[HSE06-D3(BJ)//r2SCAN+rVV10 with a CCSD(T) cluster correction] α-cristobalite SiO2(101) with 4.9 single silanols per nm², reaction O-H* + AlH3(NEtMe2) → O-AlH2(NEtMe2)* + H2 (first ligand exchange), 1.63 nm² cell (remark: not checked against measurements): reactant Ead (negative for exothermic adsorption) = -0.91 eV, reaction energy after byproduct desorption, relative to the separated reactants = -2.26 eV, energy change on going from infinitely separated reactants to surface-bound products, before any desorb = -2.35 eV, desorption energy of the gaseous byproduct = 0.09 eV
[HISS] m-hafnium dioxide, Ca-for-Hf substitution complexed with an O vacancy, oxygen site having 3 hafnium neighbours, mean distance 2.08 Å, excess of spin-up over spin-down worth 1 μB at charge +1 and 0 μB at charge 0 (remark: one charge is never the lowest (negative U); such values missed their lab check): Eem^vert (e⁻ capture, initial q = +1) = 3.93 eV
[r2SCAN+rVV10//rev-vdW-DF2] the reaction Rh(cyclo[CCHCHCHCH])* → Rh* + cyclo[CCHCHCHCH]* on Rh(100) (remark: the same calculation in rev-vdW-DF2 missed its lab check; an adsorbate's ring lies on the surface, and has nearly left its metal; the saddle has no imaginary mode on a rigid slab): ETS − EIS, with the adsorbed reactant as initial state = 0.66 eV
[r2SCAN+rVV10] hydroxylated α-Al2O3(0001), with 15.3 bridging OH per nm², reaction O-H* + SiHMe3 → O-SiMe3* + H2 (first ligand exchange), 1.37 nm² cell: zero-point vibrational energy (ZPVE) correction to the barrier from the adsorbed state = -0.17 eV, ZPE(TS) − ZPE(separated reactants) = -0.18 eV, zero-point vibrational energy (ZPVE) correction to the adsorption energy prior to reaction = -0.01 eV, ΔZPE (separated reactants → separated products) = -0.29 eV
[optB88-vdW on rev-vdW-DF2 geometries] Si(111), with one OH on each top Si atom, ordered monolayer of the silanetriol C10H7F17O3Si (O-H* + R-Si(OH)3 → O-Si(OH)2R* + H2O, R = 1H,1H,2H,2H-perfluorodecyl), Γ = 2.23 molecules nm⁻², 2/cell (remark: not checked against measurements; the silanes aren't cross-linked): grafting energy per molecule from the vapour onto the ungrafted surface (favourable when negative) = -2.16 eV
[HSE06] H interstitial in amorphous In-W-Zn-O (In:W:Zn = 3:1:2), structure 4, 155 atoms per cell (remark: a learned potential made the glass; not checked against measurements; the RPA puts such levels lower in energy): position of the (+1/-1) defect level below the bottom of the conduction band (energetically most favourable site for each charge, hydride centres only at -1) = -0.56 eV, EC − ε(+1/-1) with each charge state at its lowest-energy site = -0.24 eV
[PBEsol ΔSCF on r2SCAN geometries] wurtzite gallium(III) nitride, Be-for-Ga substitution complexed with a F interstitial, charge 0, atom: F with 1 N at 1.54 Å and 1 Be at 1.62 Å, part of the defect (remark: such values missed their lab check, which had only other elements): F 1s XPS chemical shift vs. F on the N site (q = +2) = -0.58 eV
[HSE06 on r2SCAN geometries] gallium zinc oxide (amorphous, 2 Ga per 1 Zn), Zn atom (bonded to 3 O; to 4 O without the defect; 1.75 Å from the defect) at an O vacancy (charge 0; the missing O was bonded to 2 Ga and 1 Zn; nearest metals Ga at 1.6 Å, Zn at 1.8 Å, Ga at 2.3 Å, Ga at 2.5 Å and Zn at 3.4 Å) (remark: such values missed their lab check; a learned potential made the glass): ⁶⁷Zn quadrupole coupling constant (C_Q) = 11.0 MHz
[PBEsol] 2-atom Pd nucleus on an Ir(111) substrate, lowest-energy structure found, unreacted with the surface (remark: the same calculation in r2SCAN+rVV10 missed its lab check): energy gain per atom on clustering of isolated adatoms (positive if clustering is favorable) = 0.10 eV, dissociation energy for loss of one atom as an isolated adatom = 0.21 eV, formation energy per metal atom (reference: bulk metal) = 0.37 eV, energy released per atom on forming the adsorbed cluster from free gas-phase atoms (positive if exothermic) = 4.07 eV
[r2SCAN] H-free amorphous silicon oxycarbide (9% C) with one extra Ag atom, defect charge 0, ensemble average over cells (remark: not checked against measurements; the glass is a bond-switching model; a lower path may be missing): migration barrier over 10 Å from the lowest-energy site = 0.92 eV
[r2SCAN] ZnTe (zinc telluride) [F4̄3m, cubic], N-for-Te substitution complexed with a Te vacancy, ground-state structure at each charge state q (remark: not checked against measurements): minimum principal component of the elastic dipole tensor, charge state +1, Fermi level at the valence band maximum (positive for expansion) = -8.7 eV, middle eigenvalue of the elastic dipole tensor, charge state +1, EF at the valence band maximum (positive for lattice expansion) = -8.2 eV, largest principal value of the elastic dipole tensor in charge state +1 with the Fermi level at the VBM (positive for lattice expansion) = -3.9 eV